Computed values

L21 Co2MnSb; DFT (PBEsol) (remark: without LO-TO splitting); highest-frequency Γ mode without LO–TO splitting 240 cm-1
InGaN2 (R3m); DFT (r2SCAN) (remark: without LO-TO splitting); highest-frequency Γ mode without LO–TO splitting 701 cm-1
Li2AuHf (F-43m), constrained to the HfAuZn2 lattice; vdW-DF3-opt2 (remark: without LO-TO splitting); highest-frequency Γ mode without LO–TO splitting 391 cm-1
Cs2LaBiS4 (P2/m); DFT (PBEsol) (remark: without LO-TO splitting); highest-frequency Γ mode without LO–TO splitting 252 cm-1
Ti3O (R-3c), constrained to the Zr3O lattice; DFT (PBEsol) (remark: without LO-TO splitting); highest-frequency Γ mode without LO–TO splitting 338 cm-1
MoRu2Ni2 (I4mm), +3% shear strain between [001] and [110]; PET-OMat-S (machine-learned potential) (remark: without LO-TO splitting); highest-frequency Γ mode without LO–TO splitting 244 cm-1
Mg2C3 (Pnnm), +4.5% shear strain between [001] and [010]; DFT (r2SCAN) (remark: without LO-TO splitting); highest-frequency Γ mode without LO–TO splitting 1753 cm-1
Ca2NCl (P63/mmc); DFT (PBEsol) (remark: without LO-TO splitting); highest-frequency Γ mode without LO–TO splitting 512 cm-1
AuRb2Br (R-3m); DFT (r2SCAN) (remark: without LO-TO splitting); highest-frequency Γ mode without LO–TO splitting 91 cm-1
stannite CdCu2SiTe4; DFT (PBEsol) (remark: without LO-TO splitting); highest-frequency Γ mode without LO–TO splitting 349 cm-1
Re2S2SeTe (P3m1); rVV10 (remark: without LO-TO splitting); highest-frequency Γ mode without LO–TO splitting 366 cm-1
CuIn (P63/mmc), +3% uniaxial strain along [1-100]; DFT (LDA) (remark: doubtful: the k-mesh, or the interpolation on it, may be too coarse; without LO-TO splitting); highest-frequency Γ mode without LO–TO splitting 266 cm-1